An O atom (bonded to 2 In and 2 Zn; 3.25 Å from the defect) at an O vacancy holding two H (charge +2; as one H on metal and a hydroxyl; the missing O was bonded to 2 In and 2 Zn; nearest metals Zn at 1.7 Å, Zn at 1.9 Å, In at 2.9 Å, In at 3.4 Å and Ga at 3.5 Å) in amorphous InGaZnO4 (cooled at 270 K/ps) was studied in HSE06 on r2SCAN geometries (remark: such values missed their lab check; a learned potential made the glass; includes a lasting rearrangement of the glass), where its oxygen-17 quadrupolar coupling C_Q equals -1.02 MHz.

An O atom (in C3H6O; bonded to C, and to Si of the surface; accepting an H bond from O) of reacted acetone (inserted into a surface Si-O bond) on amorphous SiO2 bearing 4.1 OH groups per square nanometer (adsorbed at a surface density of 0.69 × 10¹⁴ per cm²) was studied in r2SCAN on r2SCAN+rVV10 geometries (remark: one small patch, and a learned potential made the glass; the surface is metastable, as it has a lower form; other products may be lower), where its ground-state Bader charge of O equals -1.40 e, its Bader charge on O in the core-hole state, including the charge of the hole equals -0.80 e and its extra electrons in the adsorbate's Bader volumes with the core hole relative to the ground state (overestimate of charge transfer) equals 0.27.

An F atom (bonded to 3 Hf of the surface) of reacted ClF3 (split into ClF (on O) and 2 × F (on Hf)) on clean (-111)-oriented monoclinic HfO2 surface (adsorbed at a surface density of 0.76 × 10¹⁴ per cm²) was studied in PBEsol ΔSCF on r2SCAN+rVV10 geometries (remark: not checked against measurements; other products may be lower), where its F 1s binding energy shift relative to the average over inequivalent F atoms bonded to Cl in gas-phase ClF3 equals -2.48 eV.

the reaction CH2C(O)CHC(C)O* → CH2C(O)CHCO* + C* on Ru(0001) was studied in harmonic transition-state theory on optB88-vdW//rev-vdW-DF2 (remark: the same calculation in rev-vdW-DF2 missed its lab check on barriers), where its decadic logarithm of the forward rate coefficient in s⁻¹ at 200 °C equals 5.5, its decadic logarithm of the forward rate coefficient in s⁻¹ at 300 °C equals 7.0, its decadic logarithm of the forward rate coefficient in s⁻¹ at 400 °C equals 8.0 and its base-10 logarithm of the per-site reverse rate constant in s⁻¹ at 300 °C and unit coverages equals 2.6.